Relaxed structures from a DFT study of Ru on Zn's site in Zn4SeS3 (P-43m)

They can include metastable forms and reference structures, such as a clean host or a free molecule. Learned potentials proposed many of the starting structures, and made any amorphous part.

A periodic cell (RuS36Se12Zn47, charge +2), relaxed in r2SCAN:
96
Lattice="5.4591 10.9182 5.4591 5.4591 5.4591 -10.9182 -5.4591 10.9182 -5.4591" pbc="T T T"
Zn 1.348 14.922 -12.28
S 2.733 13.644 -10.925
Se 0.01 16.369 -10.897
S 2.742 19.101 -10.897
Zn 4.014 9.546 -9.576
Zn 1.397 12.296 -9.523
Zn -1.418 14.951 -9.526
Zn 4.053 14.98 -9.514
Zn 1.411 17.773 -9.493
Zn 4.079 20.436 -9.489
S 5.518 8.143 -8.219
S 2.74 10.902 -8.183
S -0.009 13.638 -8.185
S 5.462 13.648 -8.198
S 2.72 16.36 -8.18
S -0.006 19.087 -8.19
S 5.462 19.082 -8.185
S 2.726 21.828 -8.189
S 5.463 24.544 -8.193
Zn 1.394 9.493 -6.878
Zn -1.352 12.245 -6.903
Zn 4.076 12.317 -6.865
Zn 6.844 14.977 -6.861
Zn 4.049 17.761 -6.857
Zn 1.393 20.419 -6.871
Zn 6.844 20.424 -6.873
Zn 4.055 23.201 -6.851
Zn 4.016 6.784 -6.811
Zn 6.929 9.55 -6.812
Zn 1.401 14.962 -6.85
S 2.736 8.179 -5.47
Se 0.022 10.91 -5.452
Se 5.466 10.908 -5.467
S 2.732 13.627 -5.469
S 8.209 13.668 -5.463
Se -0.004 16.368 -5.455
Se 5.444 16.364 -5.46
S 2.713 19.088 -5.462
S 8.181 19.087 -5.459
Se 5.462 21.818 -5.454
S 2.731 24.554 -5.474
Se -5.393 10.958 -5.396
S -2.754 13.606 -5.404
Zn 1.397 6.837 -4.064
Zn -1.36 9.463 -4.113
Zn 4.072 9.503 -4.063
Zn 1.428 12.313 -4.052
Zn 6.877 12.316 -4.06
Zn 4.051 14.96 -4.07
Zn 6.825 17.762 -4.065
Zn 4.053 20.408 -4.081
Ru -4.041 12.347 -4.048
Zn 9.49 14.938 -4.003
Zn -1.347 15.012 -3.99
Zn 1.403 17.775 -4.044
S -2.781 10.977 -2.783
S 2.738 5.444 -2.721
S -0.004 8.185 -2.728
S 2.742 10.902 -2.743
S 0.025 13.641 -2.719
S 5.46 13.63 -2.749
S -2.713 16.392 -2.714
S 2.732 16.37 -2.737
S 8.176 16.371 -2.736
S -0.003 19.126 -2.712
S 5.447 19.095 -2.73
S 2.726 21.831 -2.745
Zn 1.346 4.088 -1.449
Zn -1.412 6.843 -1.414
Zn 4.059 6.859 -1.386
Zn 1.41 9.521 -1.409
Zn 4.065 12.304 -1.415
Zn 6.84 14.95 -1.408
Zn 1.434 14.976 -1.385
Zn 4.07 17.744 -1.408
Zn -1.369 17.778 -1.369
Zn 1.456 20.396 -1.434
Zn -1.347 12.368 -1.35
Se 0.006 5.465 0.002
S 2.723 8.187 0.001
Se 0.003 10.902 -0.001
Se 5.461 10.906 -0.019
S 2.736 13.622 0
Se 0.009 16.351 0.005
Se 5.466 16.36 0.001
S 2.727 19.086 0
Zn 1.41 6.866 1.408
Zn 4.061 9.518 1.381
Zn 1.412 12.309 1.41
Zn 6.856 12.303 1.364
Zn 4.048 14.965 1.382
Zn 1.403 17.743 1.399
S 2.751 10.902 2.748
S 5.462 13.629 2.72
S 2.732 16.357 2.73
Zn 4.034 12.347 4.031

A periodic cell (RuS36Se12Zn47, charge -1, atomic moments summing to 2.5 μB), relaxed in r2SCAN:
96
Lattice="5.4591 10.9182 5.4591 5.4591 5.4591 -10.9182 -5.4591 10.9182 -5.4591" pbc="T T T"
S -0.007 13.658 -13.652
Zn 1.423 14.984 -12.326
Zn 4.041 17.758 -12.332
Zn 4.04 23.229 -12.336
S 2.727 8.201 -10.922
Se 0.004 10.932 -10.914
S 2.735 13.638 -10.91
Se -0.001 16.384 -10.931
S 2.725 19.11 -10.922
Zn 4.059 9.522 -9.491
Zn 1.413 12.326 -9.508
Zn 6.862 12.308 -9.513
Zn -1.394 14.991 -9.531
Zn 4.057 14.978 -9.527
Zn 1.399 17.776 -9.531
Zn 4.047 20.435 -9.533
Zn 6.859 23.25 -9.516
S 2.733 5.463 -8.184
S 5.412 8.234 -8.151
S -2.727 10.923 -8.183
S 2.715 10.933 -8.174
S 8.183 10.908 -8.193
S 5.451 13.646 -8.191
S 0.01 13.661 -8.21
S 2.732 16.384 -8.19
S 8.186 16.373 -8.189
S 5.46 19.115 -8.195
S 2.731 21.841 -8.184
Zn 4.061 6.897 -6.862
Zn 1.385 9.531 -6.852
Zn 6.833 9.508 -6.871
Zn -1.403 12.358 -6.857
Zn 1.394 14.982 -6.868
Zn 6.851 14.976 -6.867
Zn 4.063 17.783 -6.863
Zn 1.394 20.439 -6.863
Zn 6.857 20.443 -6.859
Zn 4.066 23.251 -6.863
Zn 4.055 12.319 -6.849
S 2.724 2.733 -5.458
Se 0.002 5.473 -5.454
Se -0.017 10.924 -5.459
S 8.174 13.64 -5.469
S -2.694 13.694 -5.505
S 2.72 13.652 -5.456
Se 0.018 16.392 -5.463
Se 5.458 16.382 -5.458
Se 10.91 16.379 -5.465
S 2.735 19.115 -5.46
S 2.706 8.201 -5.449
Se 5.452 10.932 -5.439
Zn 4.047 9.521 -4.064
Zn 1.381 12.316 -4.059
Zn 6.859 12.324 -4.052
Zn -1.413 14.967 -4.084
Zn 4.053 14.979 -4.064
Zn 9.523 14.997 -4.1
Zn 1.406 17.783 -4.056
Zn 6.875 17.781 -4.057
Zn 4.058 20.453 -4.055
Zn 1.408 6.868 -4.046
Zn -1.411 9.524 -4.035
Ru -4.017 12.371 -4.016
S -0.005 2.742 -2.731
S -2.728 5.469 -2.727
S 2.742 5.475 -2.743
S 0.006 8.178 -2.723
S 5.459 8.194 -2.735
S -2.695 10.88 -2.694
S 2.725 10.925 -2.726
S -0.007 13.65 -2.732
S 5.455 13.655 -2.723
S 2.732 16.381 -2.727
S -0.012 19.1 -2.742
S 5.458 19.11 -2.734
Zn 1.426 4.063 -1.4
Zn -1.383 6.853 -1.381
Zn 4.067 6.86 -1.401
Zn 1.389 9.518 -1.401
Zn 4.051 12.323 -1.395
Zn 1.383 14.975 -1.411
Zn 6.861 14.993 -1.4
Zn 4.052 17.791 -1.393
Zn 1.357 20.457 -1.394
Se 0.007 5.45 0.008
S 2.724 8.187 -0.005
Se 0.008 10.92 0.009
Se 5.458 10.924 0.001
S 2.72 13.656 0.002
Se -0.004 16.385 -0.003
S 2.722 19.117 -0.006
Zn 4.05 9.517 1.393
Zn 1.407 12.311 1.408
Zn 6.86 12.322 1.417
Zn 4.058 14.983 1.398
Zn 4.075 12.302 4.076

A periodic cell (RuS36Se12Zn47, charge +1, atomic moments summing to 0.8 μB), relaxed in r2SCAN:
96
Lattice="5.4591 10.9182 5.4591 5.4591 5.4591 -10.9182 -5.4591 10.9182 -5.4591" pbc="T T T"
Se 0.068 16.462 -16.303
Ru 1.406 17.932 -14.968
Zn 1.369 14.982 -12.327
Zn 4.062 23.234 -12.312
S 2.736 13.66 -10.957
Se 5.466 10.885 -10.909
Se -0.002 16.373 -10.903
S 2.731 19.107 -10.907
Zn 1.409 12.314 -9.561
Zn 4.027 9.506 -9.526
Zn -1.413 14.962 -9.526
Zn 4.051 14.977 -9.533
Zn 1.404 17.775 -9.504
Zn 4.066 20.447 -9.513
S 2.722 10.914 -8.2
S 5.459 13.647 -8.205
S 0.03 13.655 -8.22
S 2.727 16.37 -8.192
S 5.454 19.099 -8.195
S 2.722 21.836 -8.193
S 8.185 21.821 -8.19
S 5.456 24.567 -8.196
S 5.401 8.137 -8.115
Zn 1.395 9.503 -6.873
Zn -1.317 12.264 -6.942
Zn 4.054 12.32 -6.88
Zn 1.402 14.984 -6.855
Zn 6.847 14.976 -6.866
Zn 4.047 17.774 -6.868
Zn 9.507 17.811 -6.867
Zn 1.389 20.428 -6.871
Zn 6.841 20.43 -6.871
Zn 4.045 23.231 -6.869
Zn 3.972 6.807 -6.776
Zn 6.868 9.526 -6.821
Se 0.021 10.913 -5.462
Se 5.455 10.934 -5.461
S -2.654 13.59 -5.507
S 2.727 13.641 -5.469
S 8.211 13.678 -5.459
Se -0.001 16.389 -5.457
Se 5.442 16.37 -5.468
S 2.715 19.098 -5.467
S 8.168 19.098 -5.457
Se 5.45 21.834 -5.471
S 2.698 8.195 -5.425
Zn -1.406 9.522 -4.094
Zn 4.063 9.526 -4.056
Zn 1.417 12.317 -4.056
Zn 6.875 12.331 -4.06
Zn 4.048 14.969 -4.069
Zn 6.826 17.764 -4.063
Zn 4.054 20.421 -4.083
Zn 1.363 6.853 -4.043
Zn -1.359 14.982 -4.042
Zn 9.517 14.995 -4.027
Zn 1.398 17.79 -4.04
S -2.8 11.009 -2.806
S 2.724 5.451 -2.73
S -0.037 8.201 -2.725
S 5.45 8.18 -2.734
S 2.728 10.913 -2.728
S 0.019 13.649 -2.724
S 5.451 13.639 -2.741
S -2.726 16.359 -2.726
S 2.728 16.379 -2.735
S 8.163 16.373 -2.725
S 0 19.136 -2.704
S 5.448 19.106 -2.734
S 2.733 21.83 -2.75
Zn 1.391 4.045 -1.427
Zn -1.399 6.825 -1.401
Zn 4.046 6.86 -1.399
Zn 1.388 9.517 -1.408
Zn 4.055 12.315 -1.406
Zn -1.39 12.355 -1.394
Zn 1.414 14.992 -1.389
Zn 6.833 14.962 -1.403
Zn 4.052 17.773 -1.408
Zn 1.426 20.457 -1.395
S 2.715 8.188 0
Se -0.012 10.922 -0.012
Se 5.453 10.91 -0.013
S 2.725 13.64 -0.001
S 8.181 13.645 -0.01
Se 0.004 16.379 0.004
Se 5.448 16.375 -0.003
S 2.721 19.108 -0.001
Zn 1.403 6.845 1.402
Zn 4.053 9.516 1.389
Zn 1.404 12.315 1.406
Zn 6.856 12.303 1.375
Zn 4.048 14.971 1.386
Zn 1.406 17.77 1.408
S 2.745 10.917 2.746
S 5.462 13.637 2.715

A periodic cell (RuS18Se6Zn23, charge +2), relaxed in HSE06 with forces of up to 0.14 eV/Å left:
48
Lattice="-5.4591 -5.4591 5.4591 -5.4591 5.4591 5.4591 -5.4591 0 -10.9182" pbc="T T T"
Zn -6.896 -1.431 -9.478
Zn -6.9 1.325 -6.832
Se -5.462 -0.012 -5.455
S -8.184 2.722 -5.485
Se -10.858 -5.404 -5.409
S -8.235 -2.789 -5.409
Ru -9.489 -4.048 -4.054
Zn -9.514 1.389 -4.068
Zn -6.826 -1.377 -3.996
S -10.849 -2.795 -2.799
S -8.184 0.011 -2.736
S -2.71 0.004 -2.714
S -10.928 2.725 -2.737
Zn -12.286 1.327 -1.46
Zn -6.815 -3.992 -1.375
Zn -9.443 -1.382 -1.381
Zn -4.055 -1.382 -1.395
Zn -6.847 1.406 -1.394
Zn -9.571 4.011 -1.365
S -8.194 -2.746 0.007
Se -10.904 -0.011 -0.027
Se -5.463 0.001 -0.004
S -8.179 2.749 -0.021
Zn -12.269 -1.449 1.331
Zn -9.518 -4.061 1.424
Zn -6.859 -1.389 1.39
Zn -9.489 1.399 1.383
Zn -4.096 1.407 1.399
Zn -6.86 4.079 1.391
S -5.453 -2.752 2.699
S -10.932 -2.72 2.723
S -8.181 0.003 2.717
S -2.745 -0.015 2.727
S -13.701 0.057 2.663
S -10.892 2.726 2.715
S -5.467 2.759 2.739
Zn -6.897 -3.994 4.018
Zn -9.518 -1.383 4.032
Zn -4.137 -1.382 4.008
Zn -6.863 1.404 4.04
Se -10.931 -0.004 5.427
Se -5.454 0.008 5.448
S -8.162 2.749 5.443
S -8.214 -2.741 5.451
Zn -6.893 -1.382 6.767
Zn -9.517 1.403 6.803
S -8.186 -0.017 8.152
Zn -9.469 -1.428 9.469

A periodic cell (RuS18Se6Zn23, charge +1, net moment 1 μB), relaxed in HSE06 with forces of up to 0.10 eV/Å left:
48
Lattice="-5.4591 -5.4591 5.4591 -5.4591 5.4591 5.4591 -5.4591 0 -10.9182" pbc="T T T"
Zn -6.86 -1.388 -9.49
Zn -6.948 1.335 -6.782
S -8.118 -2.82 -5.51
Se -10.913 -0.046 -5.454
Se -5.46 -0.014 -5.451
Se -10.846 -5.372 -5.382
S -8.218 2.734 -5.44
Zn -9.519 1.363 -4.062
Ru -9.511 -3.906 -4.047
Zn -6.828 -1.425 -4.045
S -10.893 2.735 -2.759
S -10.987 -2.805 -2.671
S -8.191 -0.043 -2.743
S -2.71 -0.001 -2.71
S -5.489 2.74 -2.746
Zn -12.241 1.333 -1.493
Zn -6.845 -4.03 -1.407
Zn -14.958 -1.383 -1.396
Zn -9.499 -1.431 -1.387
Zn -4.051 -1.393 -1.388
Zn -6.865 1.385 -1.414
Zn -9.534 4.076 -1.417
S -8.189 -2.754 0.007
Se -10.896 -0.013 -0.019
Se -5.466 0.001 -0.003
S -8.184 2.753 -0.039
Zn -9.522 -4.064 1.42
Zn -12.315 -1.391 1.364
Zn -6.861 -1.398 1.392
Zn -9.49 1.405 1.378
Zn -4.093 1.403 1.414
Zn -6.858 4.063 1.393
S -13.716 0.099 2.634
S -5.461 -2.753 2.709
S -8.181 0.002 2.723
S -2.758 -0.022 2.741
S -10.888 2.72 2.726
S -5.464 2.757 2.76
Zn -9.528 -1.397 4.035
Zn -4.082 -1.44 4.042
Zn -6.871 -4.029 4.055
Zn -6.848 1.383 4.067
Se -10.932 -0.004 5.431
S -8.22 -2.744 5.452
S -8.152 2.748 5.461
Zn -6.893 -1.428 6.83
Zn -9.517 1.402 6.82
S -8.191 -0.015 8.159

A periodic cell (RuS18Se6Zn23, net moment 2 μB), relaxed in HSE06:
48
Lattice="-5.4591 -5.4591 5.4591 -5.4591 5.4591 5.4591 -5.4591 0 -10.9182" pbc="T T T"
Zn -6.829 -1.363 -9.506
Zn -6.889 1.388 -6.836
S -8.178 -2.732 -5.543
Se -5.453 -0.01 -5.466
Se -10.849 -5.36 -5.391
S -8.198 2.729 -5.445
Zn -6.865 -1.419 -4.091
Zn -9.519 1.383 -4.064
Ru -9.455 -3.981 -3.998
S -11 -2.738 -2.728
S -5.466 -2.734 -2.733
S -8.196 -0.029 -2.74
S -2.706 -0.004 -2.71
S -10.898 2.732 -2.744
S -5.447 2.702 -2.731
Zn -6.86 -4.082 -1.405
Zn -14.96 -1.361 -1.368
Zn -9.549 -1.423 -1.415
Zn -4.064 -1.398 -1.399
Zn -12.291 1.394 -1.436
Zn -6.866 1.379 -1.408
Zn -9.504 4.036 -1.385
S -8.199 -2.745 -0.017
Se -10.921 -0.009 -0.006
Se -5.461 0.001 0.004
S -8.175 2.71 0.016
Zn -9.506 -4.081 1.401
Zn -12.297 -1.424 1.403
Zn -6.88 -1.398 1.382
Zn -9.525 1.39 1.402
Zn -4.073 1.419 1.405
Zn -6.847 4.057 1.404
S -5.475 -2.724 2.709
S -13.625 -0.063 2.743
S -8.189 0.002 2.733
S -2.739 0.012 2.718
S -5.448 2.756 2.764
Zn -9.529 -1.4 4.05
Zn -4.071 -1.393 4.027
Zn -6.847 -4.04 4.072
Zn -6.853 1.4 4.067
S -8.206 -2.727 5.451
Se -10.909 0.002 5.463
Se -5.461 -0.014 5.456
S -8.16 2.76 5.463
Zn -6.89 -1.392 6.848
Zn -9.514 1.424 6.848
S -8.198 0.015 8.178

A periodic cell (RuS18Se6Zn23, charge -1, net moment 3 μB), relaxed in HSE06 with forces of up to 0.25 eV/Å left:
48
Lattice="-5.4591 -5.4591 5.4591 -5.4591 5.4591 5.4591 -5.4591 0 -10.9182" pbc="T T T"
Zn -9.487 -1.389 -6.865
Zn -6.858 1.422 -6.863
Se -10.908 -5.448 -5.455
S -8.154 -2.689 -5.512
Se -5.449 0.006 -5.473
S -8.2 2.729 -5.451
Zn -6.871 -1.401 -4.095
Zn -9.521 1.394 -4.065
Ru -9.475 -4.015 -4.014
Zn -12.323 -1.39 -4.03
S -2.735 -0.006 -2.75
S -10.972 -2.688 -2.695
S -5.469 -2.72 -2.728
S -13.659 0.016 -2.713
S -8.19 -0.004 -2.731
S -10.906 2.728 -2.744
S -5.441 2.711 -2.735
Zn -6.876 -4.081 -1.418
Zn -9.553 -1.403 -1.413
Zn -4.054 -1.408 -1.407
Zn -12.314 1.425 -1.395
Zn -6.862 1.394 -1.408
Zn -9.503 4.056 -1.407
S -8.185 -2.721 -0.014
Se -10.921 0.009 0.014
Se -5.456 -0.008 -0.005
S -8.191 2.704 0.015
Zn -9.511 -4.063 1.373
Zn -12.323 -1.401 1.412
Zn -6.861 -1.405 1.397
Zn -9.535 1.396 1.415
Zn -4.041 1.401 1.378
Zn -6.852 4.045 1.398
S -5.466 -2.717 2.74
S -8.189 -0.006 2.736
S -2.719 0.015 2.704
S -5.449 2.707 2.719
S -13.608 -0.056 2.768
Zn -6.84 -4.094 4.07
Zn -9.523 -1.408 4.065
Zn -6.852 1.395 4.069
Zn -4.084 4.075 4.08
S -8.169 -2.724 5.447
Se -10.915 0.001 5.469
Se -5.46 -0.014 5.457
S -8.202 2.714 5.467
Zn -6.833 4.075 6.83
Zn -9.529 1.4 6.883

A periodic cell (RuS18Se6Zn23, charge -2, net moment 2 μB), relaxed in HSE06:
48
Lattice="-5.4591 -5.4591 5.4591 -5.4591 5.4591 5.4591 -5.4591 0 -10.9182" pbc="T T T"
Zn -6.809 -1.36 -9.518
Zn -9.494 -1.464 -6.794
Zn -6.937 1.367 -6.845
Zn -9.576 4.122 -6.782
Se -5.364 0.06 -5.528
S -8.24 2.705 -5.456
S -8.115 -2.695 -5.412
Se -10.825 -5.346 -5.306
Zn -6.765 -1.328 -4.133
Zn -9.545 1.405 -4.026
Ru -9.341 -3.875 -3.668
S -8.123 0.046 -2.776
S -11.188 -2.675 -2.7
S -2.691 -0.02 -2.691
S -10.963 2.692 -2.698
S -5.424 2.697 -2.729
Zn -7.338 -3.716 -1.91
Zn -9.177 -1.878 -1.907
Zn -4.044 -1.416 -1.381
Zn -6.847 1.412 -1.386
Zn -9.495 3.972 -1.4
Zn -12.313 1.343 -1.295
Se -10.789 -0.117 -0.133
Se -5.449 -0.004 0.025
S -8.14 -2.692 0.116
S -8.172 2.689 0.053
Zn -12.211 -1.435 1.283
Zn -6.805 4.116 1.346
Zn -9.445 -4.057 1.423
Zn -9.577 1.315 1.362
Zn -4.064 1.413 1.431
Zn -6.846 -1.376 1.477
S -13.558 -0.265 2.728
S -2.774 -0.044 2.739
S -10.858 2.768 2.682
S -5.464 2.759 2.75
S -5.464 -2.74 2.786
S -8.201 0.017 2.778
Zn -6.826 -4.099 4.149
Zn -9.607 -1.346 4.107
Zn -6.864 1.42 4.08
S -8.248 -2.722 5.444
Se -11.029 0.125 5.36
Se -5.473 -0.012 5.473
S -8.182 2.736 5.502
Zn -6.975 -1.347 6.849
Zn -9.6 1.369 6.836
S -8.259 0.043 8.218

A periodic cell (RuS18Se6Zn23, charge +4, net moment 2 μB), relaxed in HSE06 with forces of up to 0.32 eV/Å left:
48
Lattice="-5.4591 -5.4591 5.4591 -5.4591 5.4591 5.4591 -5.4591 0 -10.9182" pbc="T T T"
Zn -6.977 1.27 -6.76
Se -5.455 0.001 -5.455
S -8.197 2.738 -5.46
Se -10.817 -5.366 -5.362
S -8.266 -2.817 -5.353
Se -10.896 0.009 -5.443
Ru -9.481 -4.052 -4.038
Zn -9.508 1.393 -4.047
Zn -6.77 -1.318 -3.916
S -10.791 -2.833 -2.813
S -8.181 0.03 -2.722
S -2.719 -0.009 -2.707
S -10.919 2.744 -2.743
S -5.461 2.728 -2.715
Zn -12.22 1.272 -1.517
Zn -4.058 -1.375 -1.378
Zn -6.833 1.411 -1.371
Zn -6.748 -3.929 -1.312
Zn -9.365 -1.319 -1.302
Zn -9.602 3.953 -1.294
S -8.195 -2.759 0.031
Se -10.898 0.009 0
Se -5.471 -0.012 0.006
S -8.161 2.747 -0.004
Zn -12.199 -1.504 1.307
Zn -9.518 -4.065 1.449
Zn -6.866 -1.38 1.4
Zn -9.45 1.408 1.409
Zn -4.144 1.413 1.398
Zn -6.863 4.09 1.401
Zn -1.521 -1.494 1.498
S -13.718 0.084 2.649
S -5.448 -2.774 2.705
S -8.174 -0.007 2.734
S -2.757 0.003 2.715
S -10.875 2.725 2.713
S -5.489 2.761 2.754
Zn -6.988 -3.93 3.949
Zn -4.204 -1.326 3.947
Zn -9.518 -1.379 4.032
Zn -6.869 1.394 4.045
Se -10.931 -0.02 5.429
S -8.161 2.745 5.437
S -8.226 -2.757 5.475
Zn -6.969 -1.317 6.711
Zn -9.529 1.406 6.775
S -8.208 0.006 8.156
Zn -9.421 -1.493 9.404

A periodic cell (RuS18Se6Zn23, charge -4), relaxed in HSE06:
48
Lattice="-5.4591 -5.4591 5.4591 -5.4591 5.4591 5.4591 -5.4591 0 -10.9182" pbc="T T T"
Zn -6.66 1.403 -6.837
S -8.273 -2.449 -5.795
S -8.179 2.719 -5.54
Se -10.897 0.045 -5.441
Se -5.599 -0.11 -5.273
Ru -8.921 -4.058 -4.081
Zn -4.085 1.345 -4.076
Zn -12.178 -1.466 -3.981
Zn -9.472 1.493 -4.014
Zn -12.113 4.09 -4.02
Zn -7.331 -1.942 -3.787
S -10.745 -2.826 -2.797
S -8.16 0.035 -2.724
S -2.601 0.025 -2.74
S -10.995 2.589 -2.69
Zn -7.345 -3.732 -2.042
Zn -6.78 1.455 -1.478
Zn -9.492 -1.435 -1.437
Zn -3.904 -1.378 -1.395
Zn -9.767 3.884 -1.233
Zn -12.893 0.978 -0.752
S -8.168 -2.785 -0.01
Se -10.756 -0.057 0.035
Se -5.4 -0.003 -0.032
S -8.127 2.663 0.036
Se -16.179 0.084 0.073
Zn -12.943 -0.766 1.024
Zn -6.843 -1.443 1.31
Zn -3.991 1.441 1.328
Zn -6.783 4.116 1.28
Zn -9.431 1.347 1.45
S -5.433 -2.74 2.636
S -2.642 0.103 2.64
S -10.842 -2.731 2.697
S -5.48 2.692 2.66
S -8.09 -0.072 2.756
S -10.665 2.746 2.771
S -13.761 -0.31 3.054
Zn -4.147 -1.21 3.847
Zn -4.137 4.019 4.03
Zn -6.718 -4.085 4.106
Zn -9.549 -1.425 4.062
Zn -6.851 1.401 4.076
Se -10.916 0.087 5.345
S -8.095 -2.7 5.435
S -8.087 2.761 5.516
Zn -9.465 1.319 6.81
S -8.181 -0.091 8.176

A periodic cell (RuS18Se6Zn23, charge -3, net moment 1 μB), relaxed in HSE06:
48
Lattice="-5.4591 -5.4591 5.4591 -5.4591 5.4591 5.4591 -5.4591 0 -10.9182" pbc="T T T"
Zn -6.798 -1.354 -9.513
Zn -6.883 1.387 -6.909
Zn -9.45 -1.482 -6.738
Se -5.361 0.043 -5.534
S -8.227 2.68 -5.489
Se -10.934 -0.004 -5.441
S -8.179 -2.772 -5.345
Se -10.79 -5.318 -5.23
Zn -6.798 -1.365 -4.159
Zn -9.534 1.414 -4.025
Ru -9.371 -3.909 -3.525
S -11.23 -2.634 -2.788
S -8.115 0.052 -2.782
S -2.665 -0.028 -2.657
S -10.957 2.697 -2.694
S -5.399 2.666 -2.725
Zn -7.389 -3.693 -1.938
Zn -9.185 -1.914 -1.928
Zn -9.451 4.027 -1.466
Zn -4.051 -1.415 -1.376
Zn -6.852 1.41 -1.389
Zn -15.031 -1.307 -1.28
Zn -12.322 1.38 -1.252
Se -10.765 -0.123 -0.161
Se -5.458 -0.004 0.046
S -8.169 2.703 0.045
S -8.118 -2.68 0.188
Zn -12.173 -1.483 1.246
Zn -9.418 -4.083 1.427
Zn -9.583 1.325 1.35
Zn -4.057 1.413 1.443
Zn -6.803 4.111 1.352
Zn -6.85 -1.372 1.535
S -13.489 -0.295 2.646
S -2.776 -0.053 2.746
S -10.85 2.772 2.684
S -5.457 -2.725 2.828
S -8.208 0.048 2.799
S -5.454 2.774 2.762
Zn -9.623 -1.341 4.096
Zn -6.853 1.437 4.096
Zn -6.797 -4.103 4.202
S -8.271 -2.713 5.436
Se -11.037 0.131 5.365
S -8.188 2.743 5.513
Zn -7.032 -1.299 6.848
Zn -9.625 1.388 6.852
S -8.285 0.085 8.239

A periodic cell (RuS18Se6Zn23, charge +3, net moment 1 μB), relaxed in HSE06 with forces of up to 0.33 eV/Å left:
48
Lattice="-5.4591 -5.4591 5.4591 -5.4591 5.4591 5.4591 -5.4591 0 -10.9182" pbc="T T T"
Zn -6.953 1.293 -6.796
Se -10.911 0.008 -5.459
Se -5.461 0 -5.462
S -8.194 2.737 -5.483
Se -10.818 -5.388 -5.374
S -8.266 -2.787 -5.379
Ru -9.478 -4.073 -4.057
Zn -9.511 1.392 -4.063
Zn -6.798 -1.351 -3.963
S -10.798 -2.8 -2.832
S -8.181 0.019 -2.736
S -2.714 -0.007 -2.715
S -10.928 2.743 -2.748
Zn -12.243 1.29 -1.508
Zn -9.407 -1.368 -1.362
Zn -4.055 -1.383 -1.387
Zn -6.84 1.409 -1.388
Zn -6.766 -3.948 -1.335
Zn -9.587 3.988 -1.336
S -8.192 -2.751 0.016
Se -10.893 -0.004 -0.029
Se -5.469 -0.009 -0.005
S -8.173 2.749 -0.019
Zn -12.225 -1.477 1.301
Zn -9.515 -4.065 1.432
Zn -6.861 -1.388 1.394
Zn -9.468 1.399 1.387
Zn -4.123 1.407 1.396
Zn -6.86 4.077 1.394
Zn -1.478 -1.439 1.459
S -13.713 0.049 2.648
S -5.453 -2.768 2.699
S -10.927 -2.724 2.723
S -8.176 -0.001 2.722
S -2.763 -0.009 2.724
S -10.879 2.726 2.708
S -5.471 2.761 2.746
Zn -6.952 -3.956 3.971
Zn -9.518 -1.384 4.023
Zn -4.174 -1.367 3.987
Zn -6.869 1.405 4.038
Se -10.931 -0.019 5.422
S -8.162 2.749 5.447
S -8.224 -2.752 5.455
Zn -6.93 -1.361 6.732
Zn -9.524 1.398 6.786
S -8.194 -0.01 8.146
Zn -9.461 -1.432 9.447

A periodic cell (RuS18Se6Zn23, net moment 4 μB), relaxed in HSE06:
48
Lattice="-5.4591 -5.4591 5.4591 -5.4591 5.4591 5.4591 -5.4591 0 -10.9182" pbc="T T T"
Zn -6.872 1.4 -6.856
S -8.148 -2.665 -5.51
Se -5.441 0.014 -5.475
S -8.194 2.726 -5.459
Zn -6.839 -1.374 -4.067
Zn -9.52 1.394 -4.064
Ru -9.463 -4.023 -4.009
S -10.965 -2.666 -2.695
S -5.463 -2.726 -2.732
S -8.187 0.003 -2.732
S -2.722 -0.008 -2.728
S -10.915 2.727 -2.739
S -5.44 2.707 -2.728
Zn -6.851 -4.056 -1.395
Zn -9.521 -1.377 -1.385
Zn -4.06 -1.401 -1.4
Zn -12.31 1.401 -1.414
Zn -6.855 1.393 -1.399
Zn -9.521 4.024 -1.378
S -8.187 -2.728 -0.008
Se -10.927 0.012 0.011
Se -5.457 -0.005 -0.001
S -8.183 2.707 0.016
Zn -9.499 -4.067 1.396
Zn -12.29 -1.436 1.392
Zn -6.862 -1.397 1.396
Zn -9.522 1.395 1.414
Zn -4.061 1.404 1.387
Zn -6.855 4.054 1.4
S -5.467 -2.727 2.726
S -8.19 -0.004 2.732
S -2.726 0.013 2.711
S -5.46 2.72 2.724
S -13.599 -0.08 2.772
Zn -4.065 -1.376 4.031
Zn -6.859 -4.058 4.06
Zn -9.52 -1.402 4.058
Zn -6.859 1.396 4.06
Zn -4.063 4.053 4.051
S -8.188 -2.728 5.454
Se -10.918 -0.006 5.46
Se -5.461 -0.003 5.456
S -8.197 2.721 5.455
Se -5.468 5.435 5.45
Zn -6.886 -1.375 6.855
Zn -9.531 1.403 6.858
Zn -6.867 4.051 6.852
S -8.206 0.015 8.192

A periodic cell (RuS18Se6Zn23, charge -2), relaxed in HSE06:
48
Lattice="-5.4591 -5.4591 5.4591 -5.4591 5.4591 5.4591 -5.4591 0 -10.9182" pbc="T T T"
Zn -6.827 -1.379 -9.508
Zn -6.903 1.407 -6.947
Zn -9.502 -1.507 -6.69
Zn -9.595 4.138 -6.749
Se -5.354 0.053 -5.6
S -8.224 2.679 -5.499
Se -10.824 -5.342 -5.239
S -8.223 -2.815 -5.231
Zn -6.768 -1.339 -4.175
Zn -9.55 1.409 -4.025
Ru -9.356 -3.903 -3.494
S -11.196 -2.585 -2.819
S -8.102 0.044 -2.803
S -2.675 -0.028 -2.68
S -10.977 2.688 -2.669
S -5.397 2.661 -2.743
Zn -7.301 -3.726 -1.879
Zn -9.17 -1.863 -1.884
Zn -9.423 4.017 -1.507
Zn -4.048 -1.412 -1.384
Zn -6.837 1.4 -1.395
Zn -12.349 1.344 -1.225
Se -10.743 -0.125 -0.178
Se -5.456 -0.013 0.038
S -8.163 2.718 0.005
S -8.122 -2.689 0.147
Zn -12.132 -1.515 1.206
Zn -9.566 1.334 1.329
Zn -6.801 4.118 1.337
Zn -9.426 -4.096 1.409
Zn -6.845 -1.375 1.516
Zn -4.067 1.389 1.458
S -13.446 -0.259 2.584
S -10.85 2.782 2.656
S -5.463 2.772 2.748
S -5.471 -2.735 2.83
S -2.791 -0.09 2.782
S -8.213 0.04 2.773
Zn -9.618 -1.345 4.086
Zn -6.872 1.443 4.068
Zn -6.825 -4.106 4.196
Se -11.039 0.137 5.344
S -8.285 -2.722 5.448
Se -5.497 0.015 5.473
S -8.2 2.735 5.503
Zn -7.065 -1.27 6.822
Zn -9.634 1.394 6.844
S -8.303 0.084 8.247
